Calculated properties

## Ag4Nb5MoO15F5 (space group P1)
r2SCAN+rVV10 results
volume: 12.3 Å³ per atom

## Ba5In3HfTa3O18 (space group P-1)
DFT-r2SCAN results
shear modulus: 89 GPa
Young's modulus: 227 GPa

## Cs2MgH4 (space group I4/mmm)
r2SCAN+rVV10 results
density: 3.69 g/cm³
energy above competing phases: -1 meV/atom
cohesive energy: 2.18 eV/atom

## ThPt12(11-26) slab (space group R-3m)
DFT-r2SCAN results
surface energy: 1.81 J/m²

## Sr6Ge2OS (space group P21/c)
HSEsol results
theoretical band gap: 1.14 eV

## La3Cr2N6 (space group I4/mmm), compare: mixture
RPBE against the same mixture relaxed again results
energy in RPBE above the mixture of its competing phases: 54 meV per atom

## ScGa3Al2(0001) slab (space group P-3m1)
DFT-r2SCAN results
work function: 4.00 eV

## CaNiP2O7 (space group P-1)
r2SCAN+U results
density: 3.64 g/cm³
energy above competing phases: 5 meV/atom

## CaBe8C3N2 (space group P-3m1), neutral V_N
DFT-r2SCAN results
change of the net moment by a vacancy: 0.00 μB

## La3Au3Sb4 (space group I-43d)
DFT-r2SCAN results
net magnetic moment: 0.00 μB per atom

## NaHf8Cu4Si8As4Te2Se2Cl (space group I4/mmm)
r2SCAN+rVV10 results
elongation of the equilibrium shape: 1
flatness of the equilibrium shape: 6.4
share of the equilibrium shape on its main form of face: 77 %
mean surface energy of the equilibrium shape: 0.54 J/m²
formation energy of a 5 nm particle: -0.702 eV per atom

## Ag4Bi4O4S5 (space group I4/mmm)
r2SCAN+rVV10 results
density: 8.04 g/cm³
energy above competing phases: 139 meV/atom
cohesive energy: 3.52 eV/atom
states at Fermi level: 0.37 per eV per atom